Calculated properties

a-SiO₂ with 4.1 surface OH sites per nm², band of the bend of OH bonded to Si (the highest in wavenumber of 3 such; one mode per cell), computational cell 1.5 nm² in area
functional: GGA-PBEsol
remark: not checked against measurements; one small patch, and a learned potential made the glass
infrared intensity (per cell, field normal to the surface): 23 km/mol